First-principles data

crystal, system, functional, remark, enthalpy at 298 K relative to the separated reactants [kJ/mol]
intermediate in the gas-phase exchange of ligands between VCl4 and AlI3 to give VCl3I and AlClI2, "doublet, with both the old and the new bonds, off the path", PBE0-D3(BJ)//ωB97X-D3(BJ), not checked against measurements, -47.9